DFT results

compound	symmetry	case	method	remark	result
adsorbed SiF₂I₂ on Si-terminated NiSi₂(111)	-	-	detailed balance with unit sticking on r²SCAN+rVV10//rev-vdW-DF2	the same calculation in rev-vdW-DF2 missed its lab check on binding energies	log10 of the desorption rate constant in s⁻¹ (200 °C) 12.3; log10 of the desorption rate constant in s⁻¹ (300 °C) 13.0; log10 of the desorption rate constant in s⁻¹ (400 °C) 13.5
gas-phase reaction Al(MeCp)(CH3)2 → Al(MeCp)(CH3) + CH3	-	-	r²SCAN-D4//PBE0-D3(BJ)	not checked against measurements	reaction enthalpy at 298 K 296.9 kJ/mol
gaseous ReOCl	-	name: chlorooxorhenium	binary-encounter-Bethe (BEB) theory on Hartree-Fock orbitals with an ωB97M-V threshold	not checked against measurements; Hartree-Fock's electronic state may differ from DFT's	peak total electron-impact ionization cross section 8.91 Å²; electron energy at the peak of the ionization cross section 78 eV
amorphous InGaZnO_x (In/Ga/Zn molar ratio 5/1/3)	-	In atom (bonded to 5 O; 3.12 Å from the defect) at interstitial H (charge -1; as a hydroxyl; nearest metals Ga at 2.4 Å, Ga at 2.5 Å, In at 2.6 Å, Zn at 3.0 Å and In at 3.1 Å)	LAK on r²SCAN geometries	such values missed their lab check, which had only other elements; a learned potential made the glass; it may ionize in a larger cell; metals trap two of the electrons, and in HSE06 such forms are almost never as stable as charge +1; includes a lasting rearrangement of the glass	quadrupole coupling C_Q of ¹¹⁵In -228 MHz
Al,Ti-codoped polar orthorhombic (Pca2_1) Hf₀.₅Zr₀.₅O₂ with Al on 12.5% and Ti on 6.25% of the cation sites and compensating vacancies on 3.12% of the O sites	-	stress-free, one quasi-random Hf13Zr13Al4Ti2O62 cell, single domain, axis 1 the long one and 3 along the polarization as counted from fluorite	DFT-HSE06	not checked against measurements; the polar phase is strongly distorted; a more distorted form of the stress-free polar phase is lower	elastic constant C44 73 GPa; elastic constant C55 33 GPa; elastic constant C66 78 GPa
interstitial-type O defect near the boundary of non-crystalline SiO₂ on non-crystalline InGaZnO₄	-	1.6 Å into the amorphous SiO2 from interface 2, bonded to 2 O at charge +2, bonded to 2 Si at charge -2	TASK	one site in one model; a metastable level in HSE06; the defect moves or rebonds away from this site; not converged with the cell's size; the same calculation in HSE06 missed its lab check	transition level above valence band of amorphous InGaZnO4 (0/-1) 1.06 eV; transition level above valence band of amorphous InGaZnO4 (-1/-2) 1.02 eV
polar orthorhombic (Pca21) ZrO₂ with Ce on 6.25% of the cation sites	-	(001) film at +1% biaxial strain, one quasi-random Zr30Ce2O64 cell, lowest unconstrained path found for polarization reversal in 32 formula units	DFT (LDA)	not checked against measurements	switching barrier 31.0 meV per formula unit
product complex for the gas-phase ligand-exchange reaction IrF₆ + Al(C₂H₅)₃ → Ir(C₂H₅)F₅ + Al(C₂H₅)₂F	-	quartet	PW6B95-D3(BJ)//ωB97X-D3(BJ)	not checked against measurements; strong spin-orbit coupling is left out	enthalpy at 298 K relative to the separated reactants -568.4 kJ/mol
gaseous InMe⁻	-	doublet, anion of: methylindium	ωB97X-D3(BJ)	more diffuse functions might bind the anion more	zero-point energy 0.889 eV; lowest harmonic wavenumber 376 cm-1; highest harmonic wavenumber 3078 cm-1
Ga₀.₇₅Sc₀.₂₅N (wurtzite), Y content 2.08% of cation sites	-	stress-free, one quasi-random Ga35Sc12YN48 cell	r²SCAN+rVV10	-	mean Born effective charge of Ga (perpendicular to c) 2.70 e; mean Born effective charge of Ga (along c) 2.79 e; mean Born effective charge of Sc (perpendicular to c) 3.02 e; mean Born effective charge of Sc (along c) 3.31 e; mean Born effective charge of Y (perpendicular to c) 3.25 e; mean Born effective charge of Y (along c) 3.46 e
amorphous SiO₂ with 4.1 OH/nm²	-	reaction O-H* + Ru(tmm)(CO)3 → O-Ru(CO)3(tmm·H)* (Ru(tmm)(CO)3 = tricarbonyl(trimethylenemethane)ruthenium) at a full inhibitor layer of butanoic acid (bound by nPrCOOH + OH* → C4H7O2* + H2O; 3.4 per nm²), less one molecule per cell,, 1.45 nm² cell, gas at 10 Pa	transition-state theory on ωB97M-V//r²SCAN+rVV10	not checked against measurements; an unconfirmed saddle; one patch of a glass that a learned potential made; the slab has a lower form; with estimated vibrations	Arrhenius activation energy of the reaction from the adsorbed state (250 °C) 0.95 eV; log10 of the rate constant of the reaction from the adsorbed state in s⁻¹ (250 °C) 3.0; log10 of the reverse rate constant in s⁻¹ (250 °C) 1.4; log10 of the forward rate per site in s⁻¹, ignoring the reverse reaction (250 °C) -5.2
amorphous Ta₃₆Si₁₄N₅₀ with one added B atom	-	relaxed from the largest voids, mean over sites	PBEsol on r²SCAN geometries	not checked against measurements; a learned potential made the glass; the glass settled further at some sites	solution energy (against bulk B) -0.23 eV
one additional Ga atom in normal-density a-SiO₂ (bond-switching model)	-	mean over cells' lowest sites	PBEsol on r²SCAN geometries	not checked against measurements; the glass is a bond-switching model; inside a band	transition level above valence band (+3/+1) -0.09 eV
otherwise hydrogen-terminated 4H-SiC(0001) surface with steps one bilayer high	-	reaction SiCl4(g) → SiCl3* + Cl* (dissociative adsorption) at two neighbouring atoms of a step's edge (bare C and bare C), 2.62 nm² cell	transition-state theory on r²SCAN+rVV10	this method missed its lab check on barriers; a spin crossing wasn't calculated	log10 of the rate of crossing the barrier in s⁻¹ (from the gas at 1 Torr, per free site, 1100 °C) -4.0; log10 of the rate of crossing the barrier in s⁻¹ (from the gas at 1 Torr, per free site, 1350 °C) -3.1; log10 of the rate of crossing the barrier in s⁻¹ (from the gas at 1 Torr, per free site, 1600 °C) -2.5
the gas-phase dissociative ionization e⁻ + CBrI2 → CBrI + I⁺ + 2 e⁻	-	-	B2GP-PLYP-D3(BJ)//ωB97X-D3(BJ)	not checked against measurements	thermochemical threshold energy at 0 K 12.18 eV
gaseous Si(CH2Ph)F3	-	name: (benzyl)trifluorosilane	ωB97M-V//ωB97X-D3(BJ)	the ion is at best metastable	root-mean-square radius of the extra electron's orbital in the relaxed anion 2.1 Å
freestanding ZrO₂ membrane with (011) faces and 3 cation layers, derived from the polar oIII polymorph (Pca2_1)	-	polar axis c, bare, faces named by its polarization as cut	LDA on r²SCAN+rVV10 geometries	not checked against measurements	energy of the crystal that it was cut from relative to the bulk monoclinic (P21/c) phase 40.1 meV per cation
Si(100)-(2×1):Br with one Br on each dimer atom	-	etch step (*Si)SiBr3 + *Si-Br → *Si-*Si + SiBr4(g), where the two that stay were already bonded before the step (SiBr4 leaving, with a neighbour's Br; once the site has reacted with 2 HBr), 1.18 nm² cell	RPBE//r²SCAN+rVV10	r2SCAN+rVV10 missed its lab check on desorption; includes the strain of a crowded layer	reaction energy (to the separated products) -1.89 eV; desorption energy of the gaseous product -0.44 eV
aqueous half-reaction [Ir(OH)2(H2O)4]²⁺ + e⁻ ⇌ [Ir(OH)2(H2O)4]⁺	-	-	ωB97M-V/SMD//B3LYP-D4 with no outer waters and a literature proton hydration energy	this method missed its lab check; the method's mean absolute error on like measurements is 0.49 V	standard reduction potential vs SHE 1.32 V
BN	F-43m	O on N's site, charge +1	DFT-HSE06	-	on-site force constant of O (in any direction) 24.0 eV/Å²
amorphous In-Ga-Zn oxide (In:Ga:Zn = 3:1:2)	-	O atom (bonded to 4 In at 2.12 to 2.22 Å), defect-free, quenched sample 7	LAK on r²SCAN geometries	such values missed their lab check; a learned potential made the glass	quadrupole coupling C_Q of ¹⁷O -1.86 MHz
Ge (germanium)	Fd3̄m	under a constant hydrostatic pressure of 8 GPa, in tension along [100], other stresses relaxed, stress and strain counted from the hydrostatic state	DFT-r2SCAN	-	transverse strain (perpendicular to the load and to [010], at 15% tensile strain) -3.7 %; transverse strain (perpendicular to the load and to [010], at 17.5% tensile strain) -4.2 %; transverse strain (perpendicular to the load and to [010], at 20% tensile strain) -4.8 %
bare (0001) surface of α-Al₂O₃	-	ordered monolayer of the phosphonic acid C8H19O3P (R-PO(OH)2 → RPO3H* + H*, R = octyl, H* on a surface anion), 2.56 molecules per nm², 1 per cell	optB88-vdW on rev-vdW-DF2 geometries	not checked against measurements; protons moved, so the layer isn't quite the equation's product; includes a rearrangement of the surface	reaction energy per molecule (from the uncoated surface and the gas, negative if favourable) -5.20 eV
Al(dmap)(CH3)2 adsorbed on Al-terminated θ-CuAl2(001) precovered with 10.9 O per nm²	-	1.83 nm² cell, dmap: 1-dimethylamino-2-propoxide	rev-vdW-DF2	the surface itself rearranges; the layer rearranges into a lower form than its reference	net Bader charge on the adsorbate 0.00 e; work function change on adsorption -1.21 eV; highest harmonic wavenumber of the adsorbate 3072 cm-1
a shorted capacitor of polar (Pca21) Hf0.5Zr0.5O2 (001) between Mo(110) electrodes	-	8 cation planes thick, ordered alloy, bcc Mo strained to fit the film, abrupt single-domain model, polarization counted from cubic fluorite, with 1/2 O added for each outermost cation at its top interface, at the top electrode	LDA on r²SCAN+rVV10 geometries	the same calculation in r2SCAN+rVV10 missed its lab check; includes any change in the interface's bonding	change in the electron barrier on polarization switching (pointing away from the electrode minus toward it) -0.08 eV
free pair of neutral carbon and arsenic atoms	-	lowest electronic state found, positive if the As end is positive	scalar-relativistic r²SCAN	-	dipole moment (0.9 Å apart) 0.90 D; dipole moment (1 Å apart) 0.96 D; dipole moment (1.1 Å apart) 0.92 D; dipole moment (1.2 Å apart) 0.93 D; dipole moment (1.3 Å apart) 0.99 D; dipole moment (1.4 Å apart) 1.08 D
TiN(100) (clean surface)	-	bis(ethylcyclopentadienyl)ruthenium adsorbed on a full inhibitor layer of N,N-dimethylaniline (bound by PhNMe2 → C8H10N* + ½ H2; 2.2 per nm²), 1.78 nm² cell, gas at 10 Pa	transition-state theory on rev-vdW-DF2//r²SCAN+rVV10	not checked against measurements; its electronic state is in doubt; with estimated vibrations	log10 of the equilibrium fractional coverage by the intact molecule, ignoring reactions (250 °C) -8.6
5-atom Mo nucleus on a substrate-free MoS₂ monolayer with one S vacancy for every 16 top S sites	-	lowest form found, unreacted with the surface	rev-vdW-DF2	the same calculation in r2SCAN+rVV10 missed its lab check; each separated part has a vacancy of its own	binding energy per atom against isolated adatoms (positive if bound) 0.46 eV
first intermediate along the pathway for aqueous Si–Sn cleavage by HF in SiGeSn modeled as the Si(OH)₃-SnH₃ cluster	-	3 further explicit waters, etchant at 1 mol/L, associative path; at this point: adduct	ωB97M-V/SMD//B3LYP-D4	-	Si-Sn Wiberg bond order (bond to the leaving group) 0.85; intrinsic atomic orbital charge on the central Si 1.53 e; intrinsic atomic orbital charge on the leaving Sn 0.36 e; Si-F Wiberg bond order (new bond) 0.46
sinoite (disilicon dinitride oxide)	-	(Hᵢ–Al_{Si}) defect complex, charge +1, spin 1/2, about C1 symmetry, nucleus: O with 2 Si at 1.61 to 1.65 Å, 2.68 Å from the atom with the most spin	DFT-HSE06	-	principal ¹⁷O hyperfine value (smallest in size) 4.34 MHz; principal ¹⁷O hyperfine value (middle in size) 4.47 MHz; principal ¹⁷O hyperfine value (largest in size) -9.50 MHz; core-polarization part of the isotropic ¹⁷O hyperfine coupling 3.71 MHz
SiO2 on Si(110) (model 2)	-	Si dangling bond (backed by three Si, a centre of the Pb family) (charge 0; spin moment 1 μB; 2.2 Å into the Si from the interface; nearest its centre are Si at 0.0 Å, Si at 2.3 Å and Si at 2.3 Å) in a stack	PBEsol on HSE06 geometries	atoms' shifts narrowly missed their lab check; one small model of the interface	initial-state Si 2p binding-energy shift caused by the defect (mean over 3 atoms 3.7 Å from the defect's centre) -0.01 eV; initial-state O 1s binding-energy shift caused by the defect (mean over 2 atoms 3.8 Å from the defect's centre) -0.01 eV; initial-state Si 2p binding-energy shift caused by the defect (one atom 3.8 Å from the defect's centre) 0.00 eV; initial-state Si 2p binding-energy shift caused by the defect (mean over 2 atoms 3.9 Å from the defect's centre) 0.00 eV; initial-state O 1s binding-energy shift caused by the defect (one atom 4.1 Å from the defect's centre) -0.01 eV
Ga₂O₃ in the amorphous phase	-	Ga atom (bonded to 5 O; 3.68 Å from the defect) at an O vacancy holding two H (charge +2; as one H on metal and a hydroxyl; the missing O was bonded to 3 Ga; nearest metals Ga at 1.8 Å, Ga at 1.8 Å, Ga at 2.6 Å, Ga at 3.1 Å and Ga at 3.5 Å)	DFT-r2SCAN	such values missed their lab check; a learned potential made the glass	quadrupole coupling C_Q of ⁷¹Ga -17.1 MHz; field-gradient asymmetry η 0.66